First-principles data

At the r²SCAN level, titanium digermanide (space group P6_222) shows a density of states within about 0.2 eV of the Fermi energy of 0.431 states/eV per atom.

At the PBEsol level, LaPt4Ga6 (space group P-6m2) shows a compression modulus of 146 GPa.

According to SCAN+rVV10, Ce replacing Ta in ditantalum pentoxide (space group Pmmn) (Ce doping level: 12.5%) (remark: doubtful: the moment doesn't fit the electron count, so bands are partly filled on this k-mesh) has a M_tot per cell of 0.659 Bohr magnetons and a highest spin moment of any atom of 0.089 Bohr magnetons.

At the rev-vdW-DF2 level, HfVGe (100) (space group P4/nmm) (11.0 Å thin film) shows a work function of 4.28 eV.

At the OFR2 level, Au replacing Pd in TaPd2 (space group Immm) (site fraction 1/18) (remark: doubtful: it includes the strain energy of another functional's geometry) shows a ΔE_sub of 0.33 eV.

At the PBEsol level, N replacing O in uranium oxide telluride (space group P4/nmm) (site fraction 1/8) shows a ΔE_sub of 2.23 eV.

According to SevenNet-l3i5 (machine-learned potential), La4RhPd (space group P4/mcc) (remark: without LO-TO splitting) has an ω_max(Γ) of 119 1/cm.

At the HSE06 level, HfNbMn2 (110) (space group Fm-3m) (8.7 Å thin film) shows a calculated bandgap of 0.00 eV.

At the PBEsol level, the neutral C interstitial in Fe2CoNi3 (space group Cmmm) (36-atom supercell, elemental reference states) shows a formation energy E_f of 0.64 eV.

According to r²SCAN+rVV10, CoGeTe (001) (space group Pbca) (5.5 Å thin film) has an E_vac − E_VBM of 5.14 eV.

At the r²SCAN level, Ge replacing Si in ordered ZrSiTe0.5Se0.5 (space group P4mm) (site fraction 1/8) shows a unit-cell edge length a of 3.642 Å, a c lattice constant of 9.482 Å, an average distance from the impurity site to the 8 nearest atoms of 2.718 Å and an atomic volume change ΔΩ/Ω0 of 0.287 %.

According to SevenNet-l3i5 (machine-learned potential), the neutral Zn interstitial in ceria (ceric oxide) (space group Fm-3m) (O-rich limit, 24-atom supercell) has a formation energy E_f of 2.86 eV.

According to PBEsol, La3Ni4Si2 (010) (space group C2/m) (8.0 Å thin film) has a work function of 3.57 eV.

At the PBEsol level, a 2D sheet of CaSb2F12 shows an E_vac − E_VBM of 10.71 eV.

At the r²SCAN level, Sn replacing Ti (5-fold site) in Ti4N3 (space group Cmmm) (site fraction 1/16) shows a density of states within about 0.4 eV of the Fermi energy of 0.499 states/eV per atom.

At the r²SCAN+rVV10 level, ordered Cd0.8Hg0.2S0.8Se0.2 (010) (space group Cm) (6.2 Å thin film) shows an E_vac − E_CBM of 4.13 eV.

According to rev-vdW-DF2, Pb replacing Sn (8-fold site) in La2Rh4AgSn3 (space group C222) (site fraction 1/9) (remark: doubtful: it includes the strain energy of another functional's geometry) has a ΔE_sub of 0.66 eV.

At the TPSS level, ordered Hf0.25Zr1.75S (space group Cmc2_1) (far configuration) shows a density of states within about 0.4 eV of the Fermi energy of 0.528 states/eV per atom.

According to HSE06+D3(BJ), a neutral missing In atom (site 1 of 2) in ordered In0.5Ga0.5S0.75Te0.25 (space group P3m1) (32-atom supercell, elemental reference states) (remark: doubtful: it includes the strain energy of another functional's geometry) has a formation energy E_f of 3.97 eV.

According to mBEEF, WMn2Ga (110) (space group Fm-3m) (4.1 Å thin film) (remark: doubtful) has a work function of 4.92 eV.

At the BEEF-vdW level, CoAu3Al6 (11-20) (space group P3m1) (6.3 Å thin film) (remark: doubtful) shows a density of states within about 0.2 eV of the Fermi energy of 0.462 states/eV per atom.

At the r²SCAN level, a neutral Al vacancy in Au4Al (space group I4/m) (25-atom cell) shows a density of states within about 0.4 eV of the Fermi energy of 0.270 states/eV per atom.

At the HSE06 level, ordered ZnSe0.4Te0.6 (100) (space group Imm2) (8.3 Å thin film) shows a calculated Eg (direct) of 2.725 eV.

At the HSE06 level, Pt replacing Ir (14-fold site) in Mg2Ir5ZnB2 (space group P4/mbm) (site fraction 1/20) shows a density of states within about 0.4 eV of the Fermi energy of 0.228 states/eV per atom.

According to OFR2, As substituting for S (site 5 of 6) in ZrNbSnS6 (space group P3m1) (1 in 24) has a density of states within about 0.4 eV of the Fermi energy of 0.331 states/eV per atom.

According to MACE-MPA-0 (machine-learned potential), SrNi4In2 (space group I4/mcm) has a c44 of 25.22 GPa, a Poisson's ratio (Hill) of 0.327, a vL (polycrystal) of 3.838 km s⁻¹, a speed of sound (shear waves, polycrystal) of 1.946 km s⁻¹ and a Debye temperature ΘD from the average sound velocity of 248.5 K.

At the PBEsol level, MoNiB2 (space group Pnma) shows a formation energy per atom of -0.45 eV per atom.

At the r²SCAN+rVV10 level, KC2N5H4O6 (space group P1) shows a calculated bandgap of 2.93 eV.

According to OFR2, Cu replacing Pd (next to 3 Co and 9 Pd) in Co2PdNi (space group P3m1) (Cu doping level: 25%) has a spin polarisation near the Fermi level of -61.83 %, a M_tot per cell of 16.88 Bohr magnetons and a highest spin moment of any atom of 1.904 Bohr magnetons.

According to r²SCAN, PtTe5 (space group Cmmm) has a unit-cell edge length a of 4.039 Å, a b of 15.39 Å, a c lattice constant of 6.080 Å, a crystal density of 7.321 g/cm^3, a mean distance to the closest neighbouring atom of 2.840 Å and a shortest nearest-neighbor distance of 2.682 Å.

At the PBEsol+DMFT level, Al replacing Ni (next to 9 Ni and 3 Pd) in Pt2PdNi4 (space group R3m) (Al doping level: 6.25%) shows a maximum PM-phase persistent d-shell moment of 0.556 Bohr magnetons and a largest unscreened (instantaneous) d-shell local moment of 1.064 Bohr magnetons.

At the r²SCAN level, Zn2WCu12 (space group C2/m) shows a mean bond length at the W site for 12-fold coordination of 2.618 Å and a mean bond length at the Zn site for 12-fold coordination of 2.617 Å.